Computed values

Within PBE+D3(BJ), ordered HfS₀.₅SeTe₀.₅ (P3m1) ((0001)-plane biaxial strain: +2.4%, cell clamped out of plane) is found to have a mean nearest-neighbour distance of 2.676 Å, a min. Te–1NN distance of 2.884 Å and a d_max from Te to its first coordination shell of 2.884 Å.

Within PBE, InO₇ScSi₂ (C2) (+4.5% [010]/[001] shear strain) is found to have a mean nearest-neighbour distance of 1.725 Å, a min. Sc–1NN distance of 2.079 Å and a d_max from Sc to its first coordination shell of 2.203 Å.

Cu₂S (Pn-3m) ((001)-plane biaxial strain: +3%, cell clamped out of plane) was studied in r2SCAN, where its mean nearest-neighbour distance equals 2.168 Å, its min. S–1NN distance equals 2.168 Å and its d_max from S to its first coordination shell equals 2.168 Å.

γ-AgMgSb ((001)-plane biaxial strain: +2.4%, cell clamped out of plane) was studied in PBEsol, where its mean nearest-neighbour distance equals 2.847 Å, its min. Sb–1NN distance equals 2.847 Å and its d_max from Sb to its first coordination shell equals 2.847 Å.

Within PBEsol, SrBaRhO4 (I4mm) (+2.4% biaxial strain in the (001) plane, other dimensions held) is found to have a mean nearest-neighbour distance of 2.181 Å, a min. Sr–1NN distance of 2.592 Å and a d_max from Sr to its first coordination shell of 2.852 Å.

ordered Cd₀.₈Hg₀.₂S₀.₄Te₀.₆ (Cm) ((100)-plane biaxial strain: +2%, cell clamped out of plane) was studied in PBE, where its mean nearest-neighbour distance equals 2.691 Å, its min. Hg–1NN distance equals 2.723 Å and its d_max from Hg to its first coordination shell equals 2.907 Å.

Mo₂Si₄Ta₃Zr₃ (Amm2) (+1.2% [100]/[001] shear strain) was studied in r2SCAN, where its mean nearest-neighbour distance equals 2.622 Å, its min. Ta–1NN distance equals 2.613 Å and its d_max from Ta to its first coordination shell equals 3.358 Å.

Within PBE, PdPt₃Si₄ (Pm) (lattice parameters set to Pt₃NiSi₄ values) is found to have a mean nearest-neighbour distance of 2.421 Å and an average of the 10 shortest interatomic distances from the Pd site of 2.644 Å.

Within PBE, SrAu2 (P6/mmm) (-1.5% biaxial strain in the (0001) plane, other dimensions held) is found to have a mean nearest-neighbour distance of 2.941 Å, a min. Au–1NN distance of 2.729 Å and a d_max from Au to its first coordination shell of 2.729 Å.

Within PBE, ordered Sn₀.₂₅Si₀.₇₅ (P3m1) ((0001)-plane biaxial strain: +1.6%, cell clamped out of plane) is found to have a mean nearest-neighbour distance of 2.458 Å, a min. Si–1NN distance of 2.387 Å and a d_max from Si to its first coordination shell of 2.643 Å.

A 2D slab of Bi₂SeTe₂ (in-plane strain: +1%, biaxial) was studied in PBE, where its mean nearest-neighbour distance equals 3.054 Å, its vertical distance between the top and bottom atoms equals 7.357 Å, its min. Bi–1NN distance equals 2.916 Å and its d_max from Bi to its first coordination shell equals 3.286 Å.

Within PBEsol, spinel Al₂CdO₄ (+1.6% strain along the [001] axis, no transverse cell relaxation) is found to have a mean nearest-neighbour distance of 1.974 Å, a min. O–1NN distance of 1.949 Å and a d_max from O to its first coordination shell of 2.124 Å.

Within PBE, La2ScTaO7 (Cmmm) (on the lattice of La2YTaO7) is found to have a mean nearest-neighbour distance of 2.168 Å and an average of the 8 shortest interatomic distances from the Sc site of 2.515 Å.

Within r2SCAN, AsBiPd₂Sr (I4mm) (lattice parameters set to SrPd₂AsSb values) is found to have a mean nearest-neighbour distance of 2.709 Å and an average of the 5 shortest interatomic distances from the Bi site of 2.735 Å.

Hf₃O₈W (Pmmm) ((001)-plane biaxial strain: +3%, cell clamped out of plane) was studied in PBEsol, where its mean nearest-neighbour distance equals 2.183 Å, its min. O–1NN distance equals 2.170 Å and its d_max from O to its first coordination shell equals 2.685 Å.

Within PBEsol, PbSbAsO6 (P312) (+2.4% biaxial strain in the (0001) plane, other dimensions held) is found to have a mean nearest-neighbour distance of 1.990 Å, a min. Sb–1NN distance of 2.032 Å and a d_max from Sb to its first coordination shell of 2.032 Å.

Within PBE, a sheet of Bi2Te3 (+2% biaxial strain in its plane) is found to have a mean nearest-neighbour distance of 3.142 Å, a vertical distance between the top and bottom atoms of 7.414 Å, a min. Bi–1NN distance of 3.102 Å and a d_max from Bi to its first coordination shell of 3.303 Å.

Within r2SCAN, Sb₂Se₅Sn₂ (Cm) (-3% strain along the [100] axis, no transverse cell relaxation) is found to have a mean nearest-neighbour distance of 2.753 Å, a min. Se–1NN distance of 2.664 Å and a d_max from Se to its first coordination shell of 3.181 Å.

Within PBEsol, a sheet of FeS (-0.75% uniaxial strain in its plane, at right angles to a shortest lattice vector) is found to have a mean nearest-neighbour distance of 2.153 Å, a vertical distance between the top and bottom atoms of 2.446 Å, a min. S–1NN distance of 2.153 Å, a d_max from S to its first coordination shell of 2.159 Å and a resulting in-plane strain in the transverse direction of 0.509 %.

GaIn₂N₃ (I4/mmm) (lattice parameters set to Sc₂GaN₃ values) was studied in PBEsol, where its mean nearest-neighbour distance equals 2.124 Å and its average of the 6 shortest interatomic distances from the In site equals 2.222 Å.

Within PBE, Al₄Ti (R-3m) (lattice parameters set to CoAl₄ values) is found to have a mean nearest-neighbour distance of 2.684 Å and an average of the 6 shortest interatomic distances from the Ti site of 2.701 Å.

Within PBEsol, tetragonal HfO₂ ((100)-plane biaxial strain: -3.6%, cell clamped out of plane) is found to have a mean nearest-neighbour distance of 2.053 Å, a min. O–1NN distance of 2.043 Å and a d_max from O to its first coordination shell of 2.073 Å.

AgF₄Fe (Cmmm) (-1.5% strain along the [100] axis, no transverse cell relaxation) was studied in PBEsol, where its mean nearest-neighbour distance equals 1.998 Å, its min. Fe–1NN distance equals 1.880 Å and its d_max from Fe to its first coordination shell equals 2.013 Å.

Within PBEsol, cubic perovskite F₃RbZn (Pm-3m) (+0.75% [110]/[001] shear strain) is found to have a mean nearest-neighbour distance of 2.224 Å, a min. F–1NN distance of 2.055 Å and a d_max from F to its first coordination shell of 2.055 Å.

ordered Zr₀.₅Ti₀.₅O₂ (Cmmm) (+3% strain along the [001] axis, no transverse cell relaxation) was studied in LDA, where its mean nearest-neighbour distance equals 1.990 Å, its min. Zr–1NN distance equals 2.085 Å and its d_max from Zr to its first coordination shell equals 2.094 Å.

Within PBEsol, a sheet of TiSSe (+1% biaxial strain in its plane) is found to have a mean nearest-neighbour distance of 2.449 Å, a vertical distance between the top and bottom atoms of 2.946 Å, a min. S–1NN distance of 2.393 Å and a d_max from S to its first coordination shell of 2.393 Å.

Within PBEsol, MgO₃Zn₂ (Immm) (lattice parameters set to CdZn₂O₃ values) is found to have a mean nearest-neighbour distance of 2.197 Å and an average of the 6 shortest interatomic distances from the Mg site of 2.209 Å.

Within PBE, ordered Ge₀.₃Si₀.₇ (R3m) ((0001)-plane biaxial strain: +3%, cell clamped out of plane) is found to have a mean nearest-neighbour distance of 2.421 Å, a min. Si–1NN distance of 2.382 Å and a d_max from Si to its first coordination shell of 2.465 Å.

Within PBE+D3(BJ), ordered InSe₀.₇₅S₀.₂₅ (Cm) ((100)-plane biaxial strain: +3%, cell clamped out of plane) is found to have a mean nearest-neighbour distance of 2.647 Å, a min. Se–1NN distance of 2.683 Å and a d_max from Se to its first coordination shell of 2.703 Å.

ClCuPSb (P3m1) ((0001)-plane biaxial strain: -2.25%, cell clamped out of plane) was studied in PBE+D3(BJ), where its mean nearest-neighbour distance equals 2.512 Å, its min. Sb–1NN distance equals 2.612 Å and its d_max from Sb to its first coordination shell equals 2.850 Å.

Within PBEsol, Pt3Ni3Pb2 (P-4m2) (on the lattice of Pt3Ni3Sb2) is found to have a mean nearest-neighbour distance of 2.708 Å and an average of the 12 shortest interatomic distances from the Pb site of 2.741 Å.

Within PBEsol, a 2D slab of BiBr₆In (in-plane strain: +2.4%, biaxial) is found to have a mean nearest-neighbour distance of 2.719 Å, a vertical distance between the top and bottom atoms of 3.153 Å, a min. Br–1NN distance of 2.696 Å and a d_max from Br to its first coordination shell of 2.879 Å.